* trigonal ordered Sn0.8Ge0.2S0.8Se1.2 (P3m1), neutral Se antisite on the Sn site (site 2 of 4), 45-atom cell, from the pure elements: HSE06+D3(BJ) (remark: doubtful: it includes the strain energy of another functional's geometry) defect formation energy 2.08 eV
* W2V2S5Te3 (Pm), neutral W-on-V antisite (5-fold site), 24-atom cell, from the pure elements: HSE06+D3(BJ) (remark: doubtful: it includes the strain energy of another functional's geometry) defect formation energy 0.23 eV